Calculations on tetragonal EuPd₂Si₂ (I4/mmm) with DFT (PBE) yield a spin magnetic moment of Eu of 6.64 μ_B.

With DFT (PBE), we obtain for monoclinic KEuSiS₄ (P2₁) a spin magnetic moment of Eu of 6.38 μ_B.

With optB88-vdW, we obtain for orthorhombic europium manganite a spin magnetic moment of Eu of 6.28 μ_B and a spin magnetic moment of Mn of 2.71 μ_B.

With r2SCAN0, we obtain for cubic europium(II,III) sulfide (I-43d) a spin magnetic moment of Eu of 6.41 μ_B.